DFT results

crystal  space group  functional  formation energy [eV/atom]
Ru4Sc3Th  R-3m  DFT-r2SCAN  -0.61
Ga4Sb3Se4  P312  r2SCAN+rVV10  -0.44
NiZnAl10Ge2  I4mm  DFT-PBEsol  -0.05
ZnAlAsSe  P3m1  r2SCAN+rVV10  -0.71
Tl3IO6  R3  DFT-r2SCAN  -0.62
ThZrTe6  Pm  r2SCAN+D4  -0.95
NiCo2As2O8  P21/c  r2SCAN+U  -1.42
B2AsP  Pna21  DFT-HSE06  -0.29
LiGe2SbTe4  R3m  r2SCAN+rVV10  -0.26
ZnGeTeO6  P42nm  DFT-r2SCAN  -1.43
TmCaS2  Fd-3m  DFT-r2SCAN  -2.32
Ta2KRbO6  R3m  DFT-r2SCAN  -2.88